Zn<sub>4</sub>SeS<sub>3</sub>Br<sub>4</sub> (P1, triclinic) was studied in r²SCAN+D3(BJ), where its formation enthalpy equals -0.82 eV atom⁻¹.

scandium sodium fluoride (ScNaF<sub>4</sub>) (P4/mmm, tetragonal) was studied in WC, where its formation enthalpy equals -3.52 eV atom⁻¹.

Within DFT-PBEsol, rubidium palladium oxide (Rb<sub>2</sub>PdO<sub>2</sub>) (Immm, orthorhombic) is found to have a formation enthalpy of -1.04 eV atom⁻¹.

ZrCu2Zn (Fm-3m) was studied in PET-OMAD-S (machine-learned potential), where its formation enthalpy equals -0.24 eV atom⁻¹.